DFT results

Within PET-OMAD-S (machine-learned potential), trigonal C₃Ti₂WZr₃ (space group P3m1) is found to have a ΔHf of -0.56 eV atom⁻¹.